DFT results

ReCo3Sr4O12 (space group P4/mmm)
functional: PBE+U
maximum spin magnetic moment on a single atom: 2.970 μ_B

WMoN2 (space group Pmm2), +3% biaxial strain in the (001) plane
functional: DFT (PBE)
average volume per atom: 10.7 Å³/atom

ordered CaSiSe1.5Te1.5 (space group Cm)
functional: DFT (PBEsol)
electronic density of states near the Fermi level (within about 0.2 eV): 0.301 states/eV per atom

ordered Sn0.25Si0.75C (space group P-43m), uniaxially strained by -3.6% along [111], zero transverse strain
functional: MACE-MPA-0 (machine-learned potential)
E_strained − E_unstrained: 18.65 meV atom⁻¹
longitudinal stress in uniaxial tension (+) or compression (−): -14.69 GPa